DFT results

[HSE06-D3(BJ)//r2SCAN+rVV10] clean (110) facet of GaAs, etch step *Ga + *AsH2 + HCl(g) → *Ga-Cl + AsH3(g) (HCl turning AsH2 into AsH3; once the site has reacted with 2 HCl), simulation cell of 1.35 nm² (remark: its k-points omit Γ, so the gap may be too wide): theoretical thin-slab energy gap before the reaction step, taking surface states into account = 2.06 eV, highest occupied level of the slab relative to the vacuum level before reaction = -6.16 eV, slab LUMO energy vs. vacuum before the reaction step = -4.10 eV, theoretical gap between the highest occupied and lowest unoccupied levels of the thin slab at the TS, including surface states = 2.05 eV, theoretical thin-slab band gap including surface states after the reaction step and removal of any gaseous product = 1.99 eV, highest occupied orbital energy ε_HOMO of the slab relative to E_vac (post-step, any volatile product removed) = -6.54 eV
[HSE06-D3(BJ)//r2SCAN+rVV10] (2×1) Si0.5Ge0.5(100) with one hydrogen atom chemisorbed on each atom of the surface dimers, etch step (*Ge)2(*SiH)Ge• + FNO(g) → (*Ge)2(*SiH)GeF + NO(g) (the dangling bond taking F from FNO), simulation cell of 1.22 nm² (remark: its k-points omit Γ, so the gap may be too wide; one random arrangement of the alloy): theoretical thin-slab energy gap before the reaction step, taking surface states into account = 1.24 eV, highest occupied level of the slab relative to the vacuum level before reaction = -5.15 eV, slab LUMO energy vs. vacuum before the reaction step = -3.92 eV, theoretical thin-slab band gap including surface states after the reaction step and removal of any gaseous product = 2.04 eV, highest occupied orbital energy ε_HOMO of the slab relative to E_vac (post-step, any volatile product removed) = -5.60 eV, vacuum-aligned lowest unoccupied level of the product slab, free of gaseous products = -3.56 eV
[HSE06-D3(BJ)//r2SCAN+rVV10] bare α-Al2O3(1-102), etch step CHF3(g) → CHF2 (on 1 Al and 1 O) + F (on 1 Al) (CHF3 breaking its C-F bond), 1.22 nm² cell: theoretical thin-slab energy gap before the reaction step, taking surface states into account = 5.74 eV, highest occupied level of the slab relative to the vacuum level before reaction = -7.38 eV, slab LUMO energy vs. vacuum before the reaction step = -1.64 eV, theoretical gap between the highest occupied and lowest unoccupied levels of the thin slab at the TS, including surface states = 3.98 eV, theoretical bandgap of the thin slab with surface states in the adsorbed-product configuration = 5.69 eV
[HSE06-D3(BJ)//r2SCAN+rVV10] clean (10-10) facet of AlN, etch step CCl4(g) → CCl3 (on 2 Al) + Cl (on 1 Al), where the CCl3 is held only through its Cl, with no bond from its C to the surface (CCl4 breaking its C-Cl bond), simulation cell of 0.93 nm²: theoretical thin-slab energy gap before the reaction step, taking surface states into account = 3.89 eV, highest occupied level of the slab relative to the vacuum level before reaction = -6.34 eV, slab LUMO energy vs. vacuum before the reaction step = -2.45 eV, theoretical gap between the highest occupied and lowest unoccupied levels of the thin slab at the TS, including surface states = 1.08 eV
[HSE06-D3(BJ)//r2SCAN+rVV10] amorphous Si3N4 with 4.3 NH2 and 4.3 NH per nm², etch step (*N)2(*NH)Si(NH2) + HCl(g) → (*N)(*NH)SiCl(NH2) + *NH (HCl breaking the Si-N back bond (to *N)), at the Si that starts bonded to N at 1.71, N at 1.71, N at 1.81 and N at 1.85 Å, whose 1.85 Å bond breaks, 1.16 nm² cell (remark: its edge-sharing tetrahedra may be unusually reactive; one patch of a glass that a learned potential made; one site of one small amorphous model; the surface is metastable, as it has a lower form): theoretical thin-slab band gap including surface states after the reaction step and removal of any gaseous product = 4.64 eV, highest occupied orbital energy ε_HOMO of the slab relative to E_vac (post-step, any volatile product removed) = -5.63 eV, vacuum-aligned lowest unoccupied level of the product slab, free of gaseous products = -0.99 eV
[HSE06-D3(BJ)//r2SCAN+rVV10] hydrogen-terminated germanium (111) with one Ge-H bond per top-layer atom, etch step (*Ge)GeBr3 + H2O(g) → *GeH + GeBr3(OH)(g) (H2O breaking the last Ge-Ge back bond), simulation cell of 1.25 nm² (remark: its electronic state is in doubt; its k-points omit Γ, so the gap may be too wide): theoretical gap between the highest occupied and lowest unoccupied levels of the thin slab at the TS, including surface states = 0.43 eV
[r2SCAN+rVV10] Si(110), with one H on each top Si atom, etch step (*Si)(*SiH)Si(OH)2 + H2O2(g) → (*Si)Si(OH)3 + *SiH(OH) (H2O2 breaking the Si-Si chain bond; once the site has reacted with 1 H2O), 1.25 nm² cell (remark: its k-points omit Γ, so the gap may be too wide): theoretical thin-slab energy gap before the reaction step, taking surface states into account = 2.04 eV, theoretical thin-slab band gap including surface states after the reaction step and removal of any gaseous product = 2.06 eV
[HSE06-D3(BJ)//r2SCAN+rVV10] adsorbate-free bixbyite Y2O3(111), etch step PF3(g) → F (on 3 Y) + PF2 (on 1 O and 1 Y) (PF3 breaking its P-F bond), simulation cell of 1.94 nm²: theoretical thin-slab energy gap before the reaction step, taking surface states into account = 4.36 eV, highest occupied level of the slab relative to the vacuum level before reaction = -6.38 eV, slab LUMO energy vs. vacuum before the reaction step = -2.01 eV, theoretical bandgap of the thin slab with surface states in the adsorbed-product configuration = 4.39 eV
[HSE06-D3(BJ)//r2SCAN+rVV10] clean (-111) face of m-HfO2, reaction AlCl3 → AlCl2* + Cl* (dissociative adsorption), in-plane supercell area of 1.31 nm² (remark: the saddle covers only a later part of the step): theoretical gap between the highest occupied and lowest unoccupied levels of the thin slab at the transition state (surface states included) = 5.52 eV
[HSE06-D3(BJ)//r2SCAN+rVV10] α-cristobalite SiO2 cut along the (101) plane and hydroxylated to 4.9 Q³ Si–OH groups per nm², etch step (*CH2)Si(CH3)3 + H2O(g) → *CH3 + Si(CH3)3(OH)(g) (H2O breaking the last Si-C back bond), simulation cell of 1.63 nm²: theoretical thin-slab energy gap before the reaction step, taking surface states into account = 6.50 eV, highest occupied level of the slab relative to the vacuum level before reaction = -7.78 eV, slab LUMO energy vs. vacuum before the reaction step = -1.28 eV, theoretical gap between the highest occupied and lowest unoccupied levels of the thin slab at the TS, including surface states = 6.53 eV, theoretical thin-slab band gap including surface states after the reaction step and removal of any gaseous product = 7.56 eV, highest occupied orbital energy ε_HOMO of the slab relative to E_vac (post-step, any volatile product removed) = -8.83 eV